DFT-r2SCAN predicts that an O atom (bonded to 4 In; 3.37 Å from the defect) at interstitial H (charge +1; as a hydroxyl; nearest metals In at 2.9 Å, In at 2.9 Å, In at 2.9 Å, In at 3.1 Å and In at 3.1 Å) in amorphous form of In2O3 (remark: such values missed their lab check; a learned potential made the glass; the sign means little, as η is near 1) has a quadrupole coupling C_Q of ¹⁷O of 2.38 MHz and a field-gradient asymmetry η of 0.95.

LAK on r²SCAN geometries predicts that an O atom (bonded to 1 In and 2 Ga; 2.27 Å from the defect) at an O vacancy holding one H (charge -1; as H on metal; the missing O was bonded to 3 In and 1 Ga; nearest metals Ga at 2.0 Å, Ga at 2.2 Å, In at 2.3 Å, In at 2.3 Å and In at 2.9 Å) in amorphous form of InGaZnO4 (remark: such values missed their lab check; a learned potential made the glass; metals trap two of the electrons, and in HSE06 such forms are almost never as stable as charge +1; includes a lasting rearrangement of the glass; the sign means little, as η is near 1) has a quadrupole coupling C_Q of ¹⁷O of -3.94 MHz.